Computed values

rubidium platinum telluride Rb₂PtTe₂ in Immm, No. 71, (011) face by band alignment in G0W0 (on r2SCAN's bands) -> ionization energy (G0W0) 4.20 eV, electron affinity from one-shot GW 2.10 eV
orthorhombic CaTiO₃, Sc_Ti center by r2SCAN, against HSE06's band edges -> EC − ED 3.33 eV, acceptor ionization energy 0.59 eV, energy separation between the deepest defect level and the nearest band edge 0.59 eV
potassium palladium fluoride K₂PdF₅ in P4/mmm, No. 123 by HSE06 -> theoretical smallest valence-to-conduction band separation at the same k-point 3.02 eV
CaNi₄Zn intermetallic in P6̄m2, No. 187 by r2SCAN -> volume per atom 14 Å^3/atom
In₂Se₂S in I4₁md, No. 109, carriers: electrons by HSE06 with spin-orbit coupling where it matters, at 300 K -> m*_DOS,e (HSE06) 0.25 m0
TiGe₂O₆ in C2/c, No. 15 by r2SCAN+rVV10 -> magnetization M 0.0 μ_B/atom
WRu₂Zn intermetallic in Fm3̄m, No. 225 by r2SCAN -> volume per atom 14 Å^3/atom
titanium nickel germanide Ti₂Ni₃Ge in P6₃/mmc, No. 194 by r2SCAN -> ΔEf -0.5 eV atom⁻¹